According to r2SCAN+rVV10, Cr$_{2}$K$_{3}$Te$_{6}$V (space group C2/m) has a N(E$_{F}$) including spin-orbit coupling of 0.30 per eV per atom.
At the r²SCAN level, Mg3Au3Ga2 (space group C2/m) shows a N(E$_{F}$) including spin-orbit coupling of 0.31 per eV per atom.
At the r²SCAN level, Ni$_{6}$TaZn (space group P$\bar{6}$m2) shows a N(E$_{F}$) including spin-orbit coupling of 0.42 per eV per atom and a cohesive energy with SOC of 4.75 eV/atom.
According to r2SCAN+rVV10, Ag$_{4}$GeSb$_{3}$Te$_{8}$ (space group R$\bar{3}$m) has a N(E$_{F}$) including spin-orbit coupling of 0.27 per eV per atom.
According to r²SCAN, CoRh$_{5}$W$_{2}$ (space group Amm2) has a N(E$_{F}$) including spin-orbit coupling of 0.49 per eV per atom and a cohesive energy with SOC of 5.97 eV/atom.
At the r²SCAN level, MgPt$_{5}$Sc$_{4}$ (space group P4/mmm) shows a N(E$_{F}$) including spin-orbit coupling of 0.47 per eV per atom and a cohesive energy with SOC of 5.55 eV/atom.
According to r2SCAN+rVV10, ordered Hg$_{0.5}$Zn$_{0.5}$SnSb$_{2}$ (space group I$\bar{4}$) has a N(E$_{F}$) including spin-orbit coupling of 0.00 per eV per atom.
According to r²SCAN, Hf$_{2}$MnNi$_{3}$ (space group P6$_{3}$/mmc) has a N(E$_{F}$) including spin-orbit coupling of 0.73 per eV per atom and a cohesive energy with SOC of 5.23 eV/atom.